Calculated properties

crystal	symmetry	functional	G_VRH [GPa]	VRH Young's modulus [GPa]	highest Gamma-point phonon wavenumber of the calculated cell [cm^-1]	Poisson's ratio (Voigt–Reuss–Hill average)	longitudinal wave speed cL in a polycrystal [km/s]	speed of sound (shear waves, polycrystal) [km/s]
CoZnO2	P1	rigid-ion Morse (force field)	36.08	99.26	642.5	0.376	5.739	2.561